DFT results

TASK run on O vacancy with added H near the amorphous HfO2/amorphous In2O3 interface, at a depth of 6.5 Å in amorphous In2O3 from interface 1 (remark: one site in one model; the glass itself may hold the carrier; the passivant doesn't stay bonded at the defect; a nearby site is lower; a lower state of another sort isn't counted; its depth differs with its charge; the same calculation in HSE06 missed its lab check) finished: transition level above valence band of amorphous In2O3 (+3/+1) = 1.87 eV